Calculated properties

Compound & Symmetry & Functional & Bulk modulus K [GPa] \\
\hline
vacancy-ordered double perovskite Cs2TcCl6 & Fm-3m & r2SCAN+rVV10 & 16 \\
Ca3CdTe4 & P-43m & r2SCAN+rVV10 & 31 \\
Ba(BF4)2 & C2/m & r2SCAN+rVV10 & 48 \\
barium indium oxide Ba$_3$In$_4$O$_9$ & R32, No. 155 & r2SCAN+rVV10 & 125 \\
lithium palladium hydride Li$_2$PdH$_2$ & I4/mmm, No. 139 & r2SCAN+rVV10 & 50 \\
Ti3Au & Cmcm & DFT (r2SCAN) & 135 \\
LiBaSbS$_3$ & Pbam, No. 55 & DFT (r2SCAN) & 29 \\
CrUO4 & Pbcn & DFT (r2SCAN) & 195 \\
scandium indium telluride Sc$_2$InTe & P6$_3$/mmc, No. 194 & DFT (r2SCAN) & 62 \\
titanium sulfide Ti$_2$S & Pnnm, No. 58 & DFT-PBEsol & 163 \\
lithium mercury tin selenide Li$_2$HgSnSe$_4$ & I-42m, No. 121 & r2SCAN+rVV10 & 37 \\
CuAsSe & Pnma, No. 62 & r2SCAN+rVV10 & 72 \\
Sb3TeSe3 & I-43m & r2SCAN+rVV10 & 32 \\
AgSbTe & Pnma, No. 62 & r2SCAN+rVV10 & 41 \\
Pb3Zn3V2TeO14 & P321 & r2SCAN+rVV10 & 70 \\
Zn$_2$SiO$_4$ & I-42d, No. 122 & r2SCAN+rVV10 & 151 \\